First-principles data

A nitrogen atom occupying a carbon lattice site in Ti4ZnGeC2 (space group No. 187) (1-in-8 replacement) was studied in r2SCAN, where its unit cell dimension a equals 3.061 Å, its cell parameter along the c axis equals 13.22 Å, its average distance from the dopant site to its 6 nearest neighbors equals 2.095 Å and its per-atom volume change ΔV/V0 equals -0.663 %. Within r2SCAN, a palladium atom occupying a copper lattice site (next to 3 Ag and 9 Cu) in CoAg2Cu intermetallic (space group No. 156) (dopant: Pd, 11.1%) (remark: doubtful: the cells may differ in a second way, such as a distortion that only some of them made, so their differences needn't come from the stated change) is found to have a unit cell dimension a of 2.755 Å, a cell parameter along the c axis of 26.56 Å, an average distance from the dopant site to its 12 nearest neighbors of 2.731 Å and a per-atom volume change ΔV/V0 of 1.061 %. Within PBEsol, a nickel atom occupying a cobalt lattice site in MnCo2Al intermetallic (space group No. 225) (dopant: Ni, 6.25%) is found to have a unit cell dimension a of 5.632 Å, an average distance from the dopant site to its 8 nearest neighbors of 2.454 Å and a per-atom volume change ΔV/V0 of 0.365 %. Within r2SCAN, CoPt2Ni (space group R-3m) is found to have a unit cell dimension a of 2.693 Å, a cell parameter along the c axis of 25.59 Å, a mass per unit volume of 15.74 g cm⁻³, a mean NN distance of 2.639 Å and a shortest interatomic distance of 2.638 Å. Within r2SCAN, V7Pd (space group I4/mmm) is found to have a unit cell dimension a of 4.225 Å and a cell parameter along the c axis of 11.97 Å. Within r2SCAN, ScAgSe2 (scandium silver selenide) (space group No. 113) is found to have a unit cell dimension a of 6.585 Å and a cell parameter along the c axis of 4.044 Å. Pb3SnSe4 (lead tin selenide) (space group No. 65) was studied in PBEsol, where its unit cell dimension a equals 8.581 Å, its b equals 12.13 Å and its cell parameter along the c axis equals 4.287 Å. Within r2SCAN, Cd substituting for In in CuInSnS4 (space group Imma) (1 in 4) is found to have a unit cell dimension a of 7.387 Å, a b of 7.482 Å, a cell parameter along the c axis of 10.55 Å, an average distance from the dopant site to its 6 nearest neighbors of 2.654 Å and a per-atom volume change ΔV/V0 of 0.080 %. Within PBEsol, Pb substituting for Pd (next to 4 Co, 4 Fe and 4 Pd) in Fe2Co2Pd3Ni (space group P2/m) (1 in 12) is found to have a unit cell dimension a of 4.547 Å, a b of 2.613 Å, a cell parameter along the c axis of 8.642 Å, an average distance from the dopant site to its 12 nearest neighbors of 2.727 Å and a per-atom volume change ΔV/V0 of 1.901 %. A hydrogen atom occupying an oxygen lattice site (site 1 of 6) in Bi2S3O12 (space group No. 15) (1-in-24 replacement) was studied in PBEsol, where its unit cell dimension a equals 18.04 Å, its b equals 6.841 Å, its cell parameter along the c axis equals 8.465 Å, its mean shortest interatomic distance from the doping site equals 1.362 Å and its per-atom volume change ΔV/V0 equals 6.671 %. Within rev-vdW-DF2, hexagonal ZIS (space group No. 186) is found to have a unit cell dimension a of 3.897 Å and a cell parameter along the c axis of 24.62 Å. Experiment gives it a = 3.85, c = 24.68 Å (polytype IIb, 300 K). Within r2SCAN, an yttrium substitutional in bcc tungsten (1-in-32 replacement) is found to have a unit cell dimension a of 3.183 Å, an average distance from the dopant site to its 8 nearest neighbors of 2.827 Å and a per-atom volume change ΔV/V0 of 1.450 %. A gold atom occupying a cobalt lattice site (6-fold site) in Hf4Co7Si6 (hafnium cobalt silicide) (space group No. 229) (1-in-14 replacement) was studied in r2SCAN, where its unit cell dimension a equals 7.692 Å, its average distance from the dopant site to its 6 nearest neighbors equals 2.601 Å and its per-atom volume change ΔV/V0 equals 2.329 %. Within r2SCAN, a lutetium atom occupying an yttrium lattice site (6-fold site) in Y7RuI12 (yttrium ruthenium iodide) (space group No. 148) (1-in-14 replacement) is found to have a unit cell dimension a of 15.59 Å, a cell parameter along the c axis of 10.88 Å, an average distance from the dopant site to its 6 nearest neighbors of 2.984 Å and a per-atom volume change ΔV/V0 of -0.339 %. Within PBEsol, a nickel atom occupying an iron lattice site in ScFe4Al8 intermetallic (space group No. 139) (1-in-8 replacement) is found to have a unit cell dimension a of 8.509 Å, a cell parameter along the c axis of 4.955 Å, an average distance from the dopant site to its 10 nearest neighbors of 2.524 Å and a per-atom volume change ΔV/V0 of -0.162 %. Ta4NbMoC3 (tantalum niobium molybdenum carbide) (space group No. 156) was studied in r2SCAN, where its unit cell dimension a equals 3.110 Å and its cell parameter along the c axis equals 14.69 Å.